Simulation summary

HfTa₂V₃C₆ [P4mm]
functional: PBEsol
density of electronic states g(E) within roughly 0.4 eV on either side of the Fermi level: 0.474 states/eV per atom

beryllium telluride (BeTe) [P4₂/mnm], Bi replacing Te, 1 out of 16
functional: r2SCAN
ΔE_sub: 2.52 eV